compound & symmetry & method & result \\
\hline
AgCuSb2S4 & Pmc21 & r²SCAN+D4 & shear modulus μ 14 GPa; modulus of elasticity 38 GPa \\
BLa$_{23}$O$_{48}$SrV$_7$ & Pm & HSE06 & calculated E$_{gap}$ 2.33 eV \\